Simulation summary

When Rb4SSe (P4/mmm) (-0.5% biaxial strain in the (001) plane) is calculated with GAM, the theoretical E_gap is 1.57 eV.
When tetragonal ordered NaIn0.5Ga0.5Se2 (I-4, no. 82) is calculated with PET-MAD-S 1.6 (machine-learned potential), the bulk modulus B is 28 GPa.
We ran r2SCAN on tetragonal Cu2YGeAs (I4mm, no. 107) and found that its lowest zone-center optical phonon frequency (negative if imaginary) is -55.67 cm⁻¹.
We ran rev-vdW-DF2 on SbN (C2/m) (remark: doubtful) and found that its V/N is 31.2 Å³ per atom.